DFT results

## rock salt GaN with Zn on 8.33% of the cation sites and Sn on 8.33% of the cation sites, stress-free, one quasi-random Ga40Zn4Sn4N48 cell
r2SCAN results
remark: the same calculation in r2SCAN+rVV10 missed its lab check
E − E_wz: 838.6 meV per formula unit

## Si4O5N2/Si(001), O vacancy with added F (charge -1; 2.1 Å into the amorphous Si4O5N2 from the interface; nearest its centre are Si at 0.5 Å, O at 1.5 Å and O at 1.5 Å) in a stack
PBEsol on HSE06 geometries results
remark: atoms' shifts narrowly missed their lab check; one small model of the interface
defect-induced initial-state O 1s core-level shift for one atom 4.5 Å from the defect center: -0.28 eV
defect-induced initial-state Si 2p core-level shift for one atom 4.5 Å from the defect center: -0.40 eV
initial-state contribution to the defect-induced Si 2p binding-energy shift ΔE_B of an individual atom 4.9 Å from the defect center (algebraically lower of 2 distinct shifts at that distance): -0.52 eV
defect-induced Si 2p core-level binding energy shift (initial-state approximation, single atom at 4.9 Å from the defect centre, higher-valued of 2 groups there): -0.29 eV
defect-induced initial-state O 1s core-level shift for one atom 5.0 Å from the defect center: -0.15 eV

## the reaction Ni(tmeda)Cl2* → NiCl2* + tmeda* on Ni/Si-terminated NiSi(111) precovered with 7.8 Ni per nm², 1.54 nm² cell, tmeda: tetramethylethylenediamine
optB88-vdW//rev-vdW-DF2 results
remark: the same calculation in rev-vdW-DF2 missed its lab check on clean surfaces' barriers; an adsorbed state may be short-lived; it may split as it lands; the path may rise further; only an estimate, as no saddle converged
activation energy from the adsorbed reactant: 0.40 eV

## TiO2 (titanium dioxide) (P42/mnm), rutile-type lattice, shear plane (010), shear direction [001], with relaxation of all other stresses
RPBE results
remark: past the first instability in r2SCAN
Cauchy shear stress at 3.5% shear strain: 3.86 GPa
Cauchy shear stress at 7% shear strain: 7.61 GPa
Cauchy shear stress at 10.5% shear strain: 11.2 GPa
Cauchy shear stress at 14% shear strain: 14.6 GPa
Cauchy shear stress at 17.5% shear strain: 17.6 GPa
Cauchy shear stress at 21% shear strain: 20.2 GPa

## ordered Hf0.5Zr0.5O2 (Pc), Sr substitutional on Hf neighboring a W substitutional on Hf, polar orthorhombic phase, Hf and Zr in alternate (001) planes, charge -2, spin 1, about C1 symmetry, nucleus: Zr with 7 O at 2.04 to 2.25 Å, 3.43 Å from the atom with the most spin
DD-PBE0 on HSE06 geometries results
remark: hardly checked against measurements for such a metal; the isotropic part lacks core polarization
⁹¹Zr anisotropic hyperfine coupling constant b (A∥ = a + 2b): 0.28 MHz

## monoclinic hafnium oxide (P21/c), Ca substitutional on Hf, charge -1, spin 1/2, about C1 symmetry, nucleus: O with 2 Hf at 2.09 to 2.20 Å and 1 Ca at 2.28 Å, with the most spin
PBEsol on HSE06 geometries results
remark: this charge is never the stable one
¹⁷O hyperfine coupling (A_xx + A_yy + A_zz)/3: -18.4 MHz
anisotropic ¹⁷O hyperfine coupling constant b (A∥ = a + 2b): -78.4 MHz
eQV_zz/h at the ¹⁷O nucleus: -8.93 MHz
∫(ρ↑ − ρ↓) dV over the atom's Voronoi cell: 0.540 electrons

## the gas-phase protolysis Ru(dmpd)2 + HI → Ru(dmpd)I + Hdmpd, Hdmpd: 2,4-dimethyl-1,3-pentadiene, dmpd: 2,4-dimethylpentadienyl
PBE0-D3(BJ)//ωB97X-D3(BJ) results
remark: the same calculation in ωB97M-V missed its lab check on transition metals' reaction enthalpies
reaction enthalpy ΔH_r (298 K): 48.8 kJ/mol

## zinc blende silicon carbide, Mo substitutional on Si, spin state with total moment 0 μB for defect charge +2 and 1 μB for defect charge +1
HISS + one-dimensional multiphonon theory with HSE06 coupling results
remark: other routes probably dominate; such values missed their lab check badly, and real capture can be far faster
direct multiphonon hole capture cross-section at 300 K, charge state +1: 3.8e-24 cm²